DFT results

a-InGaZnO (In:Ga:Zn = 1:1:4), O atom (bonded to 1 In and 3 Zn at 1.96 to 2.19 Å), defect-free, melt-quenched sample 5 / r²SCAN with semicore states (remark: such values missed their lab check; a learned potential made the glass) / electric quadrupole coupling constant C_Q of the O-17 nucleus -1.95 MHz
rhombohedral lanthanum aluminium oxide in R$\bar{3}$c, rhombohedral, (H$_{i}$–F$_{O}$) defect complex, charge 0, atom: O with 2 Al at 1.87 to 1.94 Å and 4 La at 2.34 to 3.15 Å, 2.1 Å from the defect / HSE06 ΔSCF on r²SCAN geometries (remark: such values missed their lab check) / O 1s binding energy shift with respect to the pristine bulk -0.44 eV
hexagonal lanthanum sesquioxide in P$\bar{3}$m1, trigonal, (V$_{O}$–Ge$_{La}$) defect complex, charge -1, on the O site with 4 La at 2.37 to 2.45 Å, atom: O with 3 La at 2.29 to 2.33 Å, 3.3 Å from the defect / PBEsol ΔSCF on r²SCAN geometries (remark: such values missed their lab check) / O 1s core-level shift relative to the same site in the perfect crystal -0.56 eV / O 1s BE shift referenced to the mean over O sites in the pristine host -0.43 eV
amorphous InGaZnO4 of low density (4.75 g/cm³), H atom (neighbours Ga at 1.56 Å (which has 3 O); nearest O at 2.77 and 2.97 Å) at an O vacancy holding one H (charge 0; as H on metal; the missing O was bonded to 1 Ga and 2 Zn; nearest metals Ga at 1.7 Å, Zn at 2.8 Å, Zn at 2.8 Å, In at 3.0 Å and In at 3.6 Å) / r2SCAN (remark: not checked against measurements; a learned potential made the glass; this form is never the stable one in HSE06) / ¹H isotropic hyperfine parameter a 16.3 MHz / smallest-magnitude eigenvalue of the ¹H hyperfine matrix 13.8 MHz / middle eigenvalue of the ¹H hyperfine matrix (ordered by magnitude) 14.2 MHz / A$_{max}$(¹H) (hyperfine principal value of largest magnitude) 20.8 MHz
rhenium (Re) in P6$_3$/mmc, hexagonal, self-supporting film (orientation (10$\bar{1}$0), thickness 0.48 nm), 4 atomic layers thick, outermost Re layer on each side 0.80 Å from the subsurface layer before relaxation / r2SCAN / geometry-optimised interlayer separation (layers 1 and 2 from the top) 0.666 angstrom / geometry-optimised interlayer separation (layers 2 and 3 from the top) 1.562 angstrom / geometry-optimised interlayer separation (layers 3 and 4 from the top) 0.666 angstrom
Si(100)-(2×1), with one F on each dimer atom, etch step (*Si)2(*SiF)SiF → the surface without it + SiF2(g) (SiF2 leaving, with its neighbour's F; biaxially strained by -2%), 1.14 nm² cell / RPBE//r²SCAN+rVV10 (remark: r2SCAN+rVV10 missed its lab check on barriers; for the first to leave a perfect terrace; the products lie above the transition state; the saddle covers only part of the step) / activation barrier 1.98 eV / overall energy barrier (largest increase from any state to a subsequent one, including desorption) 3.27 eV
oxygen interstitial near the heterointerface of an amorphous HfO$_2$ film on amorphous SiO$_2$, on the a-SiO$_2$ side, 4.0 Å from interface 1, bonds: 2 O at charge +2, 3 Hf at charge -2 / HISS (remark: one site in one model; its depth differs with its charge; the same calculation in HSE06 missed its lab check) / defect level (+2/+1) above E$_V$ of a-HfO$_2$ 1.12 eV
Be on Ta's site in amorphous Cu50Ta50, mean over sites / RPBE on r²SCAN geometries (remark: not checked against measurements; a learned potential made the glass; only 2 sites gave a value; sites were chosen for an easy hop of the host's atom) / E$_{bind}$ to an adjacent Ta vacancy (> 0 for attraction) -0.32 eV / ΔE‡ for the hop into a neighboring Ta vacancy 0.32 eV
amorphous In-Ga-Zn oxide (In:Ga:Zn = 1:3:6), O atom (bonded to 1 In and 3 Zn; 2.82 Å from the defect) at an O vacancy holding one H (charge +1; as H on metal; the missing O was bonded to 1 Ga and 3 Zn; nearest metals Zn at 1.6 Å, Ga at 2.3 Å, Zn at 2.5 Å, Ga at 3.0 Å and Zn at 3.2 Å) / HSE06 on r²SCAN geometries (remark: such values missed their lab check; a learned potential made the glass) / electric quadrupole coupling constant C_Q of the O-17 nucleus -2.62 MHz
hexagonal gallium mononitride, (Ga$_{i}$–Cd$_{Ga}$) defect complex, defect charge of 0 / r2SCAN / Bader atomic charge at a single N site (distance to defect centre: 3.0 Å) -1.58 e / Bader atomic charge at a single N site (distance to defect centre: 3.1 Å) -1.57 e / Bader atomic charge at a single Ga site (distance to defect centre: 3.5 Å) 1.30 e / N Bader charge (mean of 2 atoms, 3.8 Å from defect centre) -1.61 e / Bader atomic charge at a single Ga site (distance to defect centre: 4.3 Å) 1.61 e
H$_3$PO$_4$-assisted Si(NH$_2$)F$_2$-N(SiH$_3$)$_2$ + H2O reaction (aqueous Si–N cleavage, silicon nitride cluster model), with 3 extra explicit water molecules and 1 M etchant, via an associative route / r²SCAN-D4/SMD//B3LYP-D4 (remark: this method missed its lab check; the change with temperature is unreliable; probably overstates the barrier, as another protonated group would leave first; another of the molecules may react from a side branch more easily; ωB97M-V's Si-N barriers are far below those from measured etch rates) / lg(k/s⁻¹) per bond from Eyring theory at 80 °C and c(etchant) = 1 mol/L 6.6 / lg(k/s⁻¹) per bond from Eyring theory at 160 °C and c(etchant) = 1 mol/L 6.0
germanium (Ge) in Fd$\bar{3}$m, cubic, ordered Mg-for-Ge substitution (1 per 16 Ge sites), neutral Ge$_{15}$Mg supercell, space group F$\bar{4}$3m, uniaxial tension along [111], all other stress components relaxed / PBEsol / σ$_{true}$ (tension, ε = 1%) 0.74 GPa / σ$_{true}$ (tension, ε = 2.5%) 1.90 GPa / σ$_{true}$ (tension, ε = 5%) 3.76 GPa / σ$_{true}$ (tension, ε = 7.5%) 5.68 GPa / σ$_{true}$ (tension, ε = 10%) 7.64 GPa / σ$_{true}$ (tension, ε = 12.5%) 9.09 GPa
reaction Al(CH3CH(CH2)CH3)2* → Al(CH3CH(CH2)CH3)* + CH3CH(CH2)CH3* on Al-terminated D023-ZrAl3(110) / harmonic transition-state theory on optB88-vdW//rev-vdW-DF2 (remark: the same calculation in rev-vdW-DF2 missed its lab check on barriers; no saddle, as the path falls straight to the products) / log10 of the backward rate constant in site⁻¹ s⁻¹ at 300 °C and unit coverages 11.6
aminated monoclinic HfO2(001), with 3.8 bridging NH2 and 3.8 bridging OH per nm², then modified (NH2 replaced by Br: 0.9 per nm²), recoil ejection of Br from the surface, Br recoil perpendicular to and away from the surface, site 0.19 Å below the outermost atom, 1 Br–Hf surface bond, cell area 1.06 nm², 0 K / r²SCAN molecular dynamics (remark: not checked against measurements; it probably comes clear as an ion, and the cost of making it neutral is counted) / residual outward E$_k$ of escaped Br (est., E$_{recoil}$ = 5.912 eV) 0.09 eV
the reaction Ti(C2H5)CpCl2* → TiCpCl2* + C2H5* on Al-terminated Al3Ti(110) / harmonic transition-state theory on rev-vdW-DF2 (remark: this method missed its lab check on barriers; a bond is so stretched that an adsorbate may be little more than its pieces; no saddle was found on the path) / lg(k$_{fwd}$/s⁻¹) at 200 °C 9.3 / lg(k$_{fwd}$/s⁻¹) at 300 °C 10.2 / lg(k$_{fwd}$/s⁻¹) at 400 °C 10.8
reaction [Pd(C$_2$O$_4$)(H$_2$O)$_2$](aq) ⇌ [Pd(C$_2$O$_4$)(OH)(H$_2$O)]⁻(aq) + H⁺(aq), ligand, in any protonation state: oxalate / PBE0-D3(BJ)/SMD//B3LYP-D4 with no outer waters and a literature proton hydration energy (remark: the same calculation in ωB97M-V/SMD missed its lab check; the method's mean absolute error on like measurements is 4.1 log units) / acid dissociation exponent at 25 °C 6.6
As dangling bond (back-bonded to two Ga and one In) with added Cl near the Al$_2$O$_3$/In$_{0.5}$Ga$_{0.5}$As(110) interface, 0.6 Å below interface 1 on the In$_{0.5}$Ga$_{0.5}$As side, top Al$_2$O$_3$/In$_{0.5}$Ga$_{0.5}$As(110) interface / HISS (remark: one site in one model; shallow levels aren't counted; a lower structure may be missing; the passivant doesn't stay bonded at the defect; the defect moves or rebonds away from this site; its depth differs with its charge) / stable charge state at the VBM of In$_{0.5}$Ga$_{0.5}$As 0.00 e / thermodynamically stable charge state at E$_F$ = E$_{CBM}$ in In$_{0.5}$Ga$_{0.5}$As -2 e
a-InGaZnO (In:Ga:Zn = 4:1:1), O atom (bonded to 1 In and 3 Zn; 3.06 Å from the defect) at interstitial H (charge -1; as H on metal; nearest metals Zn at 1.7 Å, In at 1.9 Å, In at 3.1 Å, Zn at 3.2 Å and In at 3.2 Å) / r2SCAN (remark: not checked against measurements; a learned potential made the glass; usually not the lowest form at this charge; without the cell's charged background, about 0.2 eV higher per unit of positive charge; with the core hole its sign may differ) / O 1s BE shift (initial state only) vs. mean O BE of the defect-free film -0.11 eV / initial-state contribution to the O 1s binding energy shift, referenced to the same atom with no defect present -0.01 eV
wurtzite aluminium nitride in P6$_3$mc, hexagonal, (Zn$_{Al}$–Ga$_{Al}$) defect complex, charge +1, spin 1, about Cs symmetry, nucleus: Zn with 4 N at 1.92 to 2.15 Å, part of the defect, 2.15 Å from the atom with the most spin / HSE06 / ⁶⁷Zn quadrupolar coupling constant C$_Q$ -42.8 MHz / asymmetry parameter η 0.57 / net unpaired spin inside the atomic Voronoi polyhedron 0.100 electrons / s contribution to the site's PAW-sphere spin magnetisation -0.030 electrons / integrated p spin density inside the atomic PAW sphere 0.050 electrons / d contribution to the site's PAW-sphere spin magnetisation 0.091 electrons
α-cristobalite SiO2(101) with 4.9 F per nm², surface Si atom (bonded to 3 O and F, and to O of the adsorbate; 1.3 Å below the adsorbate-free surface's top heavy atom) beside intact adsorbed AlMe2(OiPr), coverage 0.61 per nm² / r²SCAN ΔSCF on r²SCAN+rVV10 geometries (remark: its lab check passed, but had no case like this) / Si 2p3/2 core ionization energy (relative to the vacuum level of the surface with no adsorbate, calibrated using one experimental peak) 109.92 eV / Si 2p3/2 CLS relative to the substrate component 0.14 eV / initial-state contribution to the substrate-referenced silicon 2p3/2 binding-energy shift 0.36 eV / relaxation contribution to the Si 2p3/2 chemical shift with respect to the substrate peak -0.22 eV
reaction SiH2Cl2* → SiH2Cl* + Cl* on Si-terminated IrSi(011) (axes b < a < c) precovered with 2.5 CH2CHCH2 per nm², simulation cell of 1.57 nm² in the surface plane / optB88-vdW//rev-vdW-DF2 (remark: not checked against measurements) / reaction energy with each species adsorbed separately -1.53 eV
gaseous OsC8F6HN2O3 in the saturated vapor over solid Os2(C5HF6N2)2(CO)6 (C5HF6N2 has SMILES FC(F)(F)c1cc(C(F)(F)F)[n-]n1), P$\bar{4}$21m molecular crystal with 2 formula units in the primitive unit cell / rev-vdW-DF2 (remark: this method missed its lab check on differences between like compounds; melting and decomposition are ignored; this method overstates metal-organics' vapor pressures, on average over tenfold; this functional's sublimation energies depend on the pseudopotentials) / molar fraction at a saturation vapour pressure of 1 Torr 6.5e-24
amorphous In-Zn-O with In:Zn = 2:1, In atom (bonded to 6 O; 3.75 Å from the defect) at an O vacancy (charge +2; the missing O was bonded to 3 In; nearest metals In at 2.3 Å, In at 2.7 Å, In at 2.8 Å, Zn at 2.9 Å and Zn at 3.0 Å) / r2SCAN (remark: such values missed their lab check, which had only other elements; a learned potential made the glass; includes a lasting rearrangement of the glass) / ¹¹⁵In quadrupolar coupling constant C_Q 155 MHz / electric field gradient asymmetry parameter 0.78
Ti occupying a lattice site of Si with additional H near the interface between a film of Si$_4$O$_5$N$_2$ and its Si(001) substrate, 3.1 Å from interface 1 on the Si side / HSE06 (remark: one site in one model; not checked against measurements) / binding energy relative to interstitial H at a depth of 5.5 Å in the Si (positive if bound) with the Fermi level at Si midgap 1.14 eV / energy cost of moving the bound H to an interstitial site 5.5 Å into the Si when the Fermi level lies at the Si conduction band minimum (CBM) 1.05 eV